Computed values

r2SCAN+rVV10 gives an I atom (in I2Sb; bonded to Sb; one of 2 alike) of the adsorbed product of the step O-H* + SbI3 → O-SbI2* + HI on OH-terminated α-cristobalite SiO2(101) bearing 4.9 single Si–OH groups per square nanometer (θ = 0.61 nm⁻²) (remark: the product may have lower forms) an I–Sb bond length of 2.74 Å and a vertical position with respect to the top non-H surface atom prior to adsorption of 2.2 Å.